compound  symmetry  system  theory  result
Cu2TiSe3  C2/m  on the lattice of Cu2HfSe3  DFT-r2SCAN  mean distance to the nearest neighbour 2.418 Å; mean distance from the Ti site to its 9 nearest neighbours 2.741 Å
orthorhombic Ti2MoPd3Ge3  Amm2  -  DFT-r2SCAN  density of states within about 0.2 eV of the Fermi level 0.710 states/eV per atom
tetragonal InGaAl2P4  P-42m  uniaxially strained by +2.4% along [001]  DFT-r2SCAN  volume 21.8 Å³ per atom
monoclinic K2SnSeTe  P21/m  -  PET-MAD-S 1.6 (machine-learned potential)  volume 39.3 Å³ per atom